According to HSE06, the (11$\bar{2}$0) surface plane of ordered Cd$_{0.5}$Hg$_{0.5}$Se (P3m1) (4.4 Å thick film) has a calculated E$_g$ (direct) of 2.534 eV.

At the HSE06@PBE level, an ultrathin sheet of ordered In$_{0.5}$Ga$_{0.5}$S$_{0.5}$Se$_{0.5}$ (R3m) (thickness of 4 layers) shows a calculated E$_g$ (direct) of 1.200 eV.